Formula  Symmetry  Theory  Result
Cr₂AlTl₂S₆  C2/m, no. 12  DFT-r2SCAN  minimum aluminum–sulfur bond distance d_min 2.40 Å; minimum chromium–sulfur bond distance d_min 2.40 Å; minimum thallium–sulfur bond distance d_min 3.08 Å
SnSr₂SbS₅  Cmc2₁, no. 36  r2SCAN+rVV10  minimum tin–sulfur bond distance d_min 2.43 Å; minimum antimony–sulfur bond distance d_min 2.46 Å; minimum strontium–sulfur bond distance d_min 3.00 Å
PtPd₅Hf₂  Pbam, no. 55  DFT-r2SCAN  minimum hafnium–platinum bond distance d_min 2.80 Å; nearest-neighbour spacing d(Pd–Pd) 2.81 Å
GaZn₃Pt₄Ca₂  P4̄m2, no. 115  DFT-r2SCAN  minimum platinum–zinc bond distance d_min 2.47 Å; minimum platinum–gallium bond distance d_min 2.52 Å; minimum calcium–zinc bond distance d_min 3.16 Å
Au₆Ag₂Sb  C2/m, no. 12  DFT-r2SCAN  nearest-neighbour spacing d(Au–Au) 2.73 Å; nearest-neighbour spacing d(Ag–Ag) 2.77 Å; minimum silver–antimony bond distance d_min 2.89 Å
AlCa₃Si₃  C2/m, no. 12  DFT-r2SCAN  nearest-neighbour spacing d(Si–Si) 2.44 Å; minimum aluminum–silicon bond distance d_min 2.51 Å; minimum calcium–silicon bond distance d_min 2.91 Å
Co₈Fe  I4/mmm, no. 139  DFT-r2SCAN  nearest-neighbour spacing d(Co–Co) 2.44 Å; minimum iron–cobalt bond distance d_min 2.51 Å
Rh₅RuTa₆  Immm, no. 71  DFT-r2SCAN  minimum tantalum–rhodium bond distance d_min 2.75 Å; minimum tantalum–ruthenium bond distance d_min 2.75 Å
PdMnLi₃O₆  C2, no. 5  DFT-r2SCAN  minimum manganese–oxygen bond distance d_min 1.88 Å; minimum palladium–oxygen bond distance d_min 1.97 Å; minimum lithium–oxygen bond distance d_min 2.04 Å
BiSn₂Rb₂As  P3m1, no. 156  r2SCAN+rVV10  minimum tin–arsenic bond distance d_min 2.80 Å; minimum tin–bismuth bond distance d_min 2.93 Å; minimum rubidium–arsenic bond distance d_min 3.45 Å; minimum rubidium–bismuth bond distance d_min 3.67 Å
AlZn₄Ag₃La₂  P4̄m2, no. 115  DFT-r2SCAN  minimum silver–zinc bond distance d_min 2.59 Å; minimum zinc–aluminum bond distance d_min 2.61 Å; minimum lanthanum–zinc bond distance d_min 3.32 Å
ThPuH5  P4/mmm  DFT-r2SCAN  minimum thorium–hydrogen bond distance d_min 2.32 Å; nearest-neighbour spacing d(H–H) 2.38 Å; minimum plutonium–hydrogen bond distance d_min 2.38 Å